{"formula": "bare Cu(100) substrate", "case": "ordered monolayer of the carboxylic acid C7HF5O2 (R-COOH → RCOO* + ½ H2, R = pentafluorophenyl), 3.16 molecules/nm², 2 per cell", "xc": "rev-vdW-DF2", "remark": "this kind of calculation missed its lab check", "monolayer height, measured from the uncoated surface's highest atom to the molecules' highest atom with H omitted [Å]": 6.5}
{"formula": "bare Ru(0001) substrate", "case": "ordered monolayer of the phosphonic acid C7H9O3P (R-PO(OH)2 → RPO3H* + ½ H2, R = benzyl), 3.97 molecules/nm², 2 per cell", "xc": "rev-vdW-DF2", "remark": "this kind of calculation missed its lab check", "monolayer height, measured from the uncoated surface's highest atom to the molecules' highest atom with H omitted [Å]": 7.1}
{"formula": "bare AlN(10-10)", "case": "ordered monolayer of the amine C12H27N (R-NH2 → RNH2*, R = dodecyl), 4.32 molecules per nm², 2 per cell", "xc": "rev-vdW-DF2", "remark": "this kind of calculation missed its lab check; protons moved, so the layer isn't quite the equation's product", "monolayer height, measured from the uncoated surface's highest atom to the molecules' highest atom with H omitted [Å]": 13.3}
{"formula": "bare Pd(111) substrate", "case": "ordered monolayer of the thiol C4H10S (R-SH → RS* + ½ H2, R = butyl), 5.09 molecules/nm², 1 per cell", "xc": "rev-vdW-DF2", "remark": "this kind of calculation missed its lab check; r2SCAN+rVV10's magnetism here may be an artefact", "monolayer height, measured from the uncoated surface's highest atom to the molecules' highest atom with H omitted [Å]": 6.4}
{"formula": "bare Ir(111) substrate", "case": "ordered monolayer of the amine C12H27N (R-NH2 → RNH2*, R = dodecyl), 3.93 molecules/nm², 1 per cell", "xc": "rev-vdW-DF2", "remark": "this kind of calculation missed its lab check", "monolayer height, measured from the uncoated surface's highest atom to the molecules' highest atom with H omitted [Å]": 12.4}
{"formula": "bare Au(111) substrate", "case": "ordered monolayer of the phosphonic acid C11H25O4P (R-PO(OH)2 → RPO3H* + ½ H2, R = 11-hydroxyundecyl), 4.58 molecules/nm², 1 per cell", "xc": "rev-vdW-DF2", "remark": "this kind of calculation missed its lab check; without the herringbone reconstruction", "monolayer height, measured from the uncoated surface's highest atom to the molecules' highest atom with H omitted [Å]": 15.0}
{"formula": "bare WC(0001), ending in W", "case": "ordered monolayer of the thiol C8H18S (R-SH → RS* + ½ H2, R = octyl), 4.55 molecules per nm², 1 per cell", "xc": "rev-vdW-DF2", "remark": "this kind of calculation missed its lab check", "monolayer height, measured from the uncoated surface's highest atom to the molecules' highest atom with H omitted [Å]": 9.9}
{"formula": "bare Ni(111) substrate", "case": "ordered monolayer of the carboxylic acid C7H5F9O2 (R-COOH → RCOO* + ½ H2, R = 1H,1H,2H,2H-perfluorohexyl), 2.4 molecules/nm², 1 per cell", "xc": "rev-vdW-DF2", "remark": "this kind of calculation missed its lab check", "monolayer height, measured from the uncoated surface's highest atom to the molecules' highest atom with H omitted [Å]": 7.4}